monoclinic Sc$_{4}$SrSi$_{5}$O$_{17}$ (P2$_{1}$/m) / r2SCAN shifted to the HSE06 gap / RI at 589 nm (along b): 1.74 / n (λ = 589 nm, E at 25° to c): 1.76 / refractive index at 589 nm for light polarized at 42° to a: 1.77
monoclinic CuY$_{3}$Se$_{6}$ (P2$_{1}$/m) / r2SCAN shifted to the HSE06 gap / RI at 589 nm (along b): 2.83 / refractive index at 589 nm for light polarized at 40° to a: 2.99 / n (λ = 589 nm, E at 40° to c): 3.03
tetragonal AgCsI$_{2}$ (I4/mcm) / r2SCAN shifted to the HSE06 gap with spin–orbit coupling / refractive index for 589 nm light polarised normal to the c axis: 2.05 / RI at 589 nm (along c): 2.16
triclinic NaPH (P1) / r2SCAN shifted to the HSE06 gap / refractive index for 589 nm light polarised at an angle of 38° to the b-axis: 2.00 / refractive index at 589 nm for light polarized at 14° to a: 2.05 / refractive index for 589 nm light polarised at an angle of 54° to the b-axis: 2.31
monoclinic HfCl$_{2}$ (hafnium dichloride) (P2$_{1}$/m) / r2SCAN+rVV10 shifted to the HSE06 gap / RI at 589 nm (along b): 2.20 / index of refraction at 589 nm for light polarized perpendicular to the ab-plane: 2.18 / a-axis refractive index at 589 nm: 2.89
orthorhombic VSi$_{2}$O$_{6}$ (Pbca) / r2SCAN+U shifted to the HSE06 gap / a-axis refractive index at 589 nm: 1.88 / RI at 589 nm (along b): 1.95 / RI at 589 nm (along c): 1.93
monoclinic Sc$_{2}$BiTl$_{3}$Te$_{6}$ (C2/m) / r2SCAN+rVV10 shifted to the HSE06 gap / n (λ = 589 nm, E at 38° to c): 4.88 / RI at 589 nm (along b): 5.03 / refractive index at 589 nm for light polarized at 21° to a: 5.66
triclinic C$_{12}$H$_{9}$Cl$_{3}$INO (P-1) / r2SCAN+rVV10 shifted to the HSE06 gap / refractive index at 589 nm for light polarized at 20° to a: 1.75 / refractive index for 589 nm light polarised at an angle of 34° to the b-axis: 1.83 / n (λ = 589 nm, E at 36° to c): 2.02
trigonal MnDyCsCl$_{6}$ (P312) / r2SCAN+U+rVV10 shifted to the HSE06 gap / refractive index for 589 nm light polarised normal to the c axis: 1.67 / RI at 589 nm (along c): 1.66
trigonal IrPdAcO$_{6}$ (P-31c) / r2SCAN shifted to the HSE06 gap / refractive index for 589 nm light polarised normal to the c axis: 3.63 / RI at 589 nm (along c): 4.33
Sr2MgSbAs (Cmc21) / r2SCAN+rVV10 shifted to the HSE06 gap / a-axis refractive index at 589 nm: 3.43 / RI at 589 nm (along b): 3.46 / RI at 589 nm (along c): 3.51
monoclinic C$_{10}$H$_{22}$Br$_{2}$N$_{2}$ (C2/c) / r2SCAN+rVV10 shifted to the HSE06 gap / RI at 589 nm (along c): 1.64 / refractive index along a* (λ = 589 nm): 1.65 / RI at 589 nm (along b): 1.68
orthorhombic VMgKF$_{6}$ (Imma) / r2SCAN+U shifted to the HSE06 gap / a-axis refractive index at 589 nm: 1.42 / RI at 589 nm (along b): 1.40 / RI at 589 nm (along c): 1.42
triclinic C$_{22}$H$_{16}$Cd$_{3}$N$_{30}$S$_{6}$ (P-1) / r2SCAN+rVV10 shifted to the HSE06 gap / refractive index at 589 nm for light polarized at 40° to a: 1.76 / refractive index for 589 nm light polarised at an angle of 20° to the b-axis: 1.84 / n (λ = 589 nm, E at 38° to c): 1.92
Rb2SiOSe2 (C2/m) / r2SCAN+rVV10 shifted to the HSE06 gap / RI at 589 nm (along b): 1.79 / n (λ = 589 nm, E at 59° to c): 1.86 / refractive index at 589 nm for light polarized at 19° to a: 2.04
monoclinic CdPb$_{2}$O$_{2}$IBr (Cm) / r2SCAN+rVV10 shifted to the HSE06 gap / n (λ = 589 nm, E at 49° to c): 2.36 / RI at 589 nm (along b): 2.45 / refractive index at 589 nm for light polarized at 16° to a: 2.49
tetragonal HgCo(SeCN)$_{4}$ (cobalt mercury selenocyanate) (I-4) / r2SCAN shifted to the HSE06 gap / refractive index for 589 nm light polarised normal to the c axis: 2.19 / RI at 589 nm (along c): 2.02
C19H17ClO2 (P-1) / r2SCAN+rVV10 shifted to the HSE06 gap / refractive index for 589 nm light polarised at an angle of 26° to the b-axis: 1.67 / refractive index at 589 nm for light polarized almost perpendicular to the bc plane: 1.80 / n (λ = 589 nm, E at 38° to c): 1.92
orthorhombic NiTlFrF$_{6}$ (Imma) / r2SCAN+U shifted to the HSE06 gap / a-axis refractive index at 589 nm: 1.64 / RI at 589 nm (along b): 1.60 / RI at 589 nm (along c): 1.62
triclinic C$_{7}$H$_{6}$N$_{6}$O$_{2}$ (P-1) / r2SCAN+rVV10 shifted to the HSE06 gap / n (λ = 589 nm, E at 49° to c): 1.57 / RI at 589 nm (other vibration direction at 49° to the c-axis): 1.93 / refractive index for 589 nm light polarised at an angle of 29° to the b-axis: 2.22
monoclinic Ce$_{2}$LaRb$_{3}$S$_{6}$ (C2/m) / r2SCAN+rVV10 shifted to the HSE06 gap / index of refraction at 589 nm for light polarized perpendicular to the ab-plane: 1.97 / a-axis refractive index at 589 nm: 2.08 / RI at 589 nm (along b): 2.08
monoclinic FeCuAsO$_{6}$ (C2/c) / r2SCAN+U shifted to the HSE06 gap / n (λ = 589 nm, E at 21° to c): 3.06 / RI at 589 nm (along b): 3.44 / refractive index at 589 nm for light polarized at 15° to a: 3.56
orthorhombic WNbBa$_{2}$N$_{5}$ (Cmc2$_{1}$) / r2SCAN shifted to the HSE06 gap / a-axis refractive index at 589 nm: 2.85 / RI at 589 nm (along b): 2.72 / RI at 589 nm (along c): 2.48
orthorhombic BaAgRb$_{2}$Cl$_{5}$ (Cmc2$_{1}$) / r2SCAN+rVV10 shifted to the HSE06 gap / a-axis refractive index at 589 nm: 1.72 / RI at 589 nm (along b): 1.70 / RI at 589 nm (along c): 1.70